DFT results

- SnFe3Hf2 (P6_3/mmc, no. 194), neutral Sn monovacancy (VSn), 36-atom host supercell: MS-PBEl electronic density of states near the Fermi level (within about 0.4 eV) 0.647 states/eV per atom, spin polarization around the Fermi energy -21.28 %, total spin magnetic moment of the cell 27.05 μ_B, largest atomic spin magnetic moment 2.154 μ_B
- Cr2AuSe4 (Fd-3m), P substituting for Se, 6.25% P: HSE06 electronic density of states near the Fermi level (within about 0.4 eV) 0.280 states/eV per atom, spin polarization around the Fermi energy 17.69 %, total spin magnetic moment of the cell 21.47 μ_B, largest atomic spin magnetic moment 3.144 μ_B
- CdSn2S3 (I4/mmm): TM electronic density of states near the Fermi level (within about 0.4 eV) 0.077 states/eV per atom
- FeUC2 (P4/nmm, no. 129), substitutional Lu on the U site (LuU), 1 of 8 replaced: PBEsol electronic density of states near the Fermi level (within about 0.4 eV) 1.148 states/eV per atom
- LaCo2Zn5 (Immm), (010) surface, 7.2 Å film: HSE12s (remark: doubtful) electronic density of states near the Fermi level (within about 0.2 eV) 0.397 states/eV per atom
- tetradymite-type Sb2SeTe2, substitutional Al on the Sb site (AlSb), 1 of 14 replaced: rVV10 substitutional energy -0.65 eV
- ordered MoS1.5Te0.5 (Pmc2_1, no. 26), neutral Mo antisite on the Te site (MoTe), 24-atom supercell, referenced to the pure elements: TM (remark: doubtful: it includes the strain energy of another functional's geometry) formation energy 4.25 eV
- Al3Zn4AuLa2 (P-4m2, no. 115): r²SCAN length of lattice vector a 4.331 Å, length of lattice vector c 10.70 Å
- Au2GeBi2 (P-1), (100) surface, 7.9 Å film: MACE-MPA-0 (machine-learned potential) surface energy σ 0.34 J m-2
- Zn3Cu2Ta (P4/mmm, no. 123), neutral Cu antisite on the Ta site (CuTa), 24-atom supercell, referenced to the pure elements: r²SCAN formation energy 0.87 eV
- Al2Rh (P-62m, no. 189): MVS electronic density of states near the Fermi level (within about 0.2 eV) 0.229 states/eV per atom
- ilmenite-type LiNbO3 (R-3), Gd substituting for Nb, 1 in 8: r²SCAN substitutional energy 3.36 eV
- AcHO2(100) surface (P2_1/m, no. 11), 13.0 Å thick: r²SCAN conduction band minimum below the vacuum level 1.16 eV
- ordered Ga0.75Al0.25N(010) surface (Cm, no. 8), 4.7 Å thick: PET-OMat-S (machine-learned potential) surface energy σ 1.88 J m-2
- Zn2CdTe3 (Cmc2_1, no. 36): PET-OMat-S (machine-learned potential) lowest optical phonon frequency at Γ (imaginary shown as negative) 34.98 cm-1
- Hf2Al2Ti2C5 (R-3m, no. 166), substitutional B on the C site (BC) (5-fold site), 1 of 15 replaced: GAM (remark: doubtful: it includes the strain energy of another functional's geometry) substitutional energy 1.42 eV